DFT results

At the DFT (PBE) level, AuCuSn2 (C2/m) (-2% uniaxial strain along [001]) shows a N(E) within ~0.4 eV of E_F of 0.371 states/eV per atom and a σ (uniaxial, tension positive) of -2.566 GPa.